DFT results

TaRu2Al (P4/mmm)
functional: GGA-PBE
lattice constant a: 3.118 Å
lattice constant c: 6.095 Å
density: 11.49 g/cm³
mean distance to the nearest neighbour: 2.672 Å

GaCuNaS3 (Imm2, #44), with the lattice vectors of NaCuInS3
functional: GGA-PBE
mean distance to the nearest neighbour: 2.424 Å
mean distance from the Ga site to its 7 nearest neighbours: 2.792 Å

Ni5Pt3Ge2Si2 (P3m1, #156)
functional: PET-OMat-S (machine-learned potential)
energy of formation: -0.39 eV per atom

ZrTaCN (P3m1, #156), +2.4% uniaxial deformation along [1-100]
functional: GGA-PBEsol
lattice constant a: 3.110 Å
lattice constant c: 5.756 Å
density: 10.44 g/cm³
mean distance to the nearest neighbour: 2.255 Å
shortest distance from N to its first shell of neighbours: 2.247 Å
longest distance from N to its first shell of neighbours: 2.344 Å

CrTe2 (Pa-3, #205)
functional: MACE-MPA-0 (machine-learned potential)
remark: doubtful: it includes the strain energy of another functional's geometry
energy relative to the octahedral (1T) structure: 46.21 meV/atom

W2Mo3 (C2/m), -1% uniaxial strain along [001]
functional: EAM (force field)
volume: 15.8 Å³ per atom

WMo2 (I4/mmm)
functional: GGA-PBE
density of states within about 0.2 eV of the Fermi level: 0.579 states/eV per atom
Drude plasma energy (mean over directions): 7.871 eV
Drude plasma energy (in the basal plane): 7.861 eV
Drude plasma energy (along c): 7.890 eV
resistivity times mean free path, ρλ (mean over directions): 6.935 10⁻¹⁶ Ω m²
resistivity times mean free path, ρλ (in the basal plane): 7.079 10⁻¹⁶ Ω m²

AlCuAg (I4mm, #107)
functional: GGA-PBE
volume: 14.8 Å³ per atom